Computed values

Within LAK on r2SCAN geometries, an O atom (bonded to 3 In; 3.17 Å from the defect) at an O vacancy holding one H (charge -1; as H on metal; the missing O was bonded to 2 In and 1 Zn; nearest metals Zn at 1.7 Å, In at 1.7 Å, In at 2.3 Å, Zn at 3.2 Å and In at 3.3 Å) in a-InGaZnO$_{4}$ (low density, 5.53 g/cc) (remark: such values missed their lab check; a learned potential made the glass; metals trap two of the electrons, and in HSE06 such forms are almost never as stable as charge +1) is found to have a ¹⁷O quadrupole coupling C_Q (eQV_zz/h) of 3.64 MHz.